DFT-HSE06 run on Cd3In2GaBi3S3 (Cm, monoclinic) (remark: doubtful: it includes the strain energy of another functional's geometry) finished: E_form = -0.35 eV atom⁻¹
r²SCAN+D3(BJ) run on LaCuZn2Al (Imm2, orthorhombic) finished: E_form = -0.35 eV atom⁻¹
DFT-PBEsol run on Rb2BiSbO4 (C2, monoclinic) finished: E_form = -1.45 eV atom⁻¹
DFT-HSE06 run on Y3ScC2Te2 (P3m1) (remark: doubtful: it includes the strain energy of another functional's geometry) finished: E_form = -1.06 eV atom⁻¹
DFT-r2SCAN run on NbPt4 (I4/m, tetragonal) finished: E_form = -0.56 eV atom⁻¹
r²SCAN+D3(BJ)-ATM run on BaCu2TiS3Se (P1, triclinic) finished: E_form = -1.31 eV atom⁻¹
MACE-MPA-0 (machine-learned potential) run on HfCo2B2 (I4/mmm) finished: E_form = -0.69 eV atom⁻¹
SCAN+rVV10 run on Mg2BiAsP2 (P1) finished: E_form = -0.29 eV atom⁻¹
DFT (LDA) run on CsKLuInCl6 (R3, rhombohedral) (remark: doubtful: it includes the strain energy of another functional's geometry) finished: E_form = -2.01 eV atom⁻¹
DFT-PBEsol run on Rh2ZnGe (P4/mmm, tetragonal) finished: E_form = -0.50 eV atom⁻¹
r²SCAN+SOC run on Hf3InN (Cmcm, orthorhombic) (remark: doubtful: it includes the strain energy of another functional's geometry) finished: E_form = -0.97 eV atom⁻¹
DFT (LDA) run on Co3PtMn4 (Im-3m, cubic) finished: E_form = 0.16 eV atom⁻¹